We ran PET-OMAD-S (machine-learned potential) on cadmium at the silver position (Cd(Ag)) in AuAgS₂ (P1̄) (1 in 9) and found that its energy of substitution is -0.74 eV.
When the (10-10) surface of Sc3Pt2Sn3 (P-62m) (12.8 Å film) is calculated with r2SCAN+SOC, the D(E) averaged from about 0.2 eV below to about 0.2 eV above E_F is 0.484 states/eV per atom.
When a neutral Zn vacancy (next to 3 S and 1 Te) in Mg2Zn4S5Te (P3) (36-atom cell, from the pure elements) is calculated with r2SCAN+D3(BJ)-ATM (remark: doubtful: it includes the strain energy of another functional's geometry), the formation energy E_f is 3.99 eV.
When the (112̄0) surface of TlRbS (P3m1) (8.6 Å film) is calculated with r2SCAN, the IP is 3.62 eV.
We ran r2SCAN on a neutral Ge vacancy (site 5 of 6) in Ge6S3SeTe2 (Pm) (24-atom cell, from the pure elements) (remark: doubtful: it includes the strain energy of another functional's geometry) and found that its formation energy E_f is -0.19 eV.
When Rh₅Cr₂ (C2/c) is calculated with r2SCAN, the V/N is 13.1 A^3/atom.
We ran SCAN+rVV10 on As substituting for Zn in chalcopyrite ZnGeP2 (I-42d) (1 in 8) (remark: doubtful: it includes the strain energy of another functional's geometry) and found that its energy of substitution is 3.40 eV.
We ran r2SCAN on the (101̄0) surface of NiZrGe (P6₃mc) (3.5 Å film) and found that its specific surface energy is 2.18 J m-2.
When the (001) surface of CoCr2Se4 (C2/m) (10.9 Å film) is calculated with HISS (remark: doubtful: the cells may differ in a second way, such as a distortion that only some of them made, so their differences needn't come from the stated change), the net magnetization is 1.00 Bohr magnetons per atom.
When a neutral manganese monovacancy (V(Mn)) in Ga₃Co₂Mn (P4/mmm) (24-atom cell, from the pure elements) is calculated with SevenNet-0 (machine-learned potential) (remark: doubtful: it relaxed to a cell whose proportions differ from the given one's by over 8%), the formation energy E_f is 0.22 eV.
When the (100) surface of LiFeO3 (Pnna) (7.1 Å film) is calculated with HSE06 (remark: not the ground state; doubtful: it includes the strain energy of another functional's geometry), the specific surface energy is 1.00 J m-2.
When Be3Cd12As2Se13 (I-4) (far pair) is calculated with LDA (remark: doubtful: it includes the strain energy of another functional's geometry), the pair interaction energy (negative = attractive) is -0.168 eV.
We ran r2SCAN+SOC on the (110) surface of TlPS₃ (Immm) (20.5 Å film) and found that its IP is 5.92 eV.
We ran MS0 on the (112̄0) surface of Ga₂In₃As₄Sb (R3m) (8.5 Å film) and found that its calculated lowest direct band-gap energy E_dir is 1.088 eV.
When the (110) surface of Y₄SrSe₅ (C2/m) (7.7 Å film) is calculated with HSEsol, the calculated band gap is 0.00 eV.
When Ni₁₂Pt₂Si₇ (P6̄) is calculated with PBEsol, the D(E) averaged from about 0.4 eV below to about 0.4 eV above E_F is 0.453 states/eV per atom, the G_H is 68.83 GPa, the Young's modulus (Voigt–Reuss–Hill average) is 187.1 GPa, the elastic stiffness coefficient c11 is 346.3 GPa, the elastic stiffness coefficient c12 is 188.7 GPa and the elastic stiffness coefficient c13 is 194.1 GPa.
We ran LDA on Ti5Se4 (I4/m) and found that its D(E) averaged from about 0.4 eV below to about 0.4 eV above E_F is 0.721 states/eV per atom.
When Ga₃BN₄ (P4̄3m) is calculated with MACE-MPA-0+D3(BJ) (machine-learned potential), the E_f is -0.64 eV per atom.
When the (100) surface of SrZn2Al2 (I4/mmm) (4.2 Å film) is calculated with TM, the workfunction is 3.38 eV.
When RuCoNi3Ag3 (P1) is calculated with PET-OMat-S (machine-learned potential), the V/N is 13.8 A^3/atom.
We ran r2SCAN-L on Ru₂SrBaO₆ (I4̄2m) and found that its D(E) averaged from about 0.4 eV below to about 0.4 eV above E_F is 0.373 states/eV per atom, its spin polarization around the Fermi energy is -47.10 % and its highest spin moment of any atom is 1.367 Bohr magnetons.
We ran r2SCAN on the (010) surface of CdCa₂Sb₂ (Cmc2₁) (8.6 Å film) and found that its IP is 3.33 eV.
When a neutral cobalt monovacancy (V(Co)) (site 2 of 3) in Co₇RuSi₈ (R3) (32-atom cell) is calculated with HSE06, the D(E) averaged from about 0.4 eV below to about 0.4 eV above E_F is 0.263 states/eV per atom.
We ran r2SCAN on the (101) surface of Sn₄AuNi (P4/mmm) (3.7 Å film) and found that its workfunction is 4.34 eV.